First-principles data

At the r2SCAN level, orthorhombic Th2VN3 (space group Immm) shows a formation enthalpy of -1.69 eV/atom.
According to PBE, CsAsF6 (space group P42/mmc) has a formation enthalpy of -2.39 eV/atom.